Computed values

Task: estimate the r²SCAN+U result for Cs<sub>3</sub>MoF<sub>7</sub> (space group #127).
Answer: electron m* (∥ c) 7.9 mₑ

Task: estimate the r²SCAN result for Ba<sub>4</sub>YNp<sub>3</sub>O<sub>12</sub> (space group #12).
Answer: m<sub>e</sub>* (18° from [001]) 16 mₑ, m<sub>e</sub>* (18° from a*) 24 mₑ and effective electron mass in the b direction 39 mₑ

Task: estimate the r²SCAN+rVV10 result for Cs3Al2Bi3 (space group P21/m).
Answer: effective electron mass in the b direction 0.43 mₑ, m<sub>e</sub>* (6° from [001]) 0.53 mₑ and m<sub>e</sub>* (6° from a*) 2.3 mₑ

Task: estimate the r²SCAN result for Li<sub>2</sub>(BH<sub>4</sub>)(NH<sub>2</sub>) (space group #148).
Answer: ab-plane effective electron mass 0.77 mₑ and electron m* (∥ c) 0.95 mₑ

Q: What does r²SCAN give for SrZrN2 (space group I41/amd)?
A: The ab-plane effective electron mass is 0.10 mₑ and the electron m* (∥ c) is 1.6 mₑ.

Q: What does r²SCAN give for BaGaB<sub>4</sub>O<sub>8</sub>(OH)·H<sub>2</sub>O (space group #15)?
A: The electron effective mass along a direction 5° from the reciprocal axis c* is 0.53 mₑ, the effective electron mass in the b direction is 0.57 mₑ and the electron mass 5° off the a-axis is 0.61 mₑ.

Task: estimate the r²SCAN+U result for CaAc2VO6 (space group P21/c).
Answer: electron effective mass along a direction 2° from the reciprocal axis c* 2.1 mₑ, effective electron mass in the b direction 4.2 mₑ and electron mass 2° off the a-axis 4.3 mₑ

Task: estimate the r²SCAN result for Ba<sub>4</sub>VN<sub>4</sub> (space group #2).
Answer: conduction-band effective mass at 13° to the b direction 0.50 mₑ, electron mass 13° off the [1−11] direction 0.97 mₑ and electron mass 19° off the [10−1] direction 1.3 mₑ

Task: estimate the r²SCAN+U result for RbMoO(PO<sub>4</sub>)Cl (space group #129).
Answer: ab-plane effective electron mass 7.0 mₑ

Task: estimate the r²SCAN+rVV10 result for C<sub>15</sub>H<sub>13</sub>NO<sub>2</sub> (space group #2).
Answer: electron mass 15° off the [011] direction 3.9 mₑ, m<sub>e</sub>* (6° from a*) 5.0 mₑ and electron mass 13° off the [01−1] direction 12 mₑ

Task: estimate the r²SCAN result for BaLaGaO<sub>4</sub> (space group #19).
Answer: electron m* (∥ c) 0.97 mₑ, effective electron mass in the b direction 0.99 mₑ and m<sub>e</sub>* along a 1.3 mₑ

Task: estimate the r²SCAN+U+rVV10 result for K3Na3FeCl8 (space group C2/m).
Answer: m<sub>e</sub>* (6° from [001]) 17 mₑ, effective electron mass in the b direction 32 mₑ and m<sub>e</sub>* (6° from a*) 44 mₑ

Task: estimate the r²SCAN result for Na<sub>2</sub>AgScF<sub>6</sub> (space group #146).
Answer: ab-plane effective electron mass 0.67 mₑ and electron m* (∥ c) 0.68 mₑ

Q: What does r²SCAN give for RbPrBeF6 (space group P21/m)?
A: The electron mass 7° off the [101] direction is 0.78 mₑ, the effective electron mass in the b direction is 0.87 mₑ and the electron mass 15° off the [10−1] direction is 1.1 mₑ.

Q: What does r²SCAN+rVV10 give for Cs<sub>2</sub>ZrI<sub>2</sub>Br<sub>4</sub> (space group #139)?
A: The ab-plane effective electron mass is 2.2 mₑ and the electron m* (∥ c) is 1.0 mₑ.

Task: estimate the r²SCAN result for Cs<sub>2</sub>LiAu<sub>3</sub>F<sub>12</sub> (space group #148).
Answer: ab-plane effective electron mass 28 mₑ and electron m* (∥ c) 7.6 mₑ